HSE06 on r2SCAN geometries predicts that AlN (space group P63mc) doped with 1.3×10²¹ cm⁻³ Bi (2.78% of the N sublattice) (neutral dopants in a periodic supercell, undoped r2SCAN lattice parameters, without SOC) (remark: not checked against measurements) has a calculated mean energy of the second-lowest impurity band in the gap relative to the VBM of 2.36 eV, a calculated onset of the second-lowest impurity band in the band gap above the VBM of 2.19 eV, a calculated E_top of the second-lowest in-gap impurity band − E_VBM of 2.50 eV, a band filling of the second-lowest impurity band inside the gap of 100 %, a percentage of the second-lowest gap impurity band residing on the Bi atom of 45 % and a Bi-neighbor weight of the next-to-lowest impurity band in the gap of 15 %.